Calculated properties

We ran r2SCAN meta-GGA on Co2Pd5GaS2 (I4/mmm) and found that its heat of formation is -0.3 eV/atom. We ran r2SCAN meta-GGA on CrIrSi2 (Pm-3m, no. 221) and found that its heat of formation is -0.3 eV/atom. We ran r2SCAN meta-GGA on Li4TaO4 (I4/m, no. 87) and found that its heat of formation is -2.4 eV/atom. We ran r²SCAN+rVV10 on Ni4Bi2S (P63/mmc, no. 194) and found that its heat of formation is 0.0 eV/atom. When Sc2Pd4GaGe (P4/mmm) is calculated with r2SCAN meta-GGA, the heat of formation is -0.8 eV/atom. We ran r2SCAN meta-GGA on Ti4Mn6AlGe (Amm2) and found that its heat of formation is -0.2 eV/atom. We ran r2SCAN meta-GGA on TaSiN3 (Cc, no. 9) and found that its heat of formation is -1.2 eV/atom. When Zr2Re3Os (P63/mmc) is calculated with r2SCAN meta-GGA, the heat of formation is -0.4 eV/atom.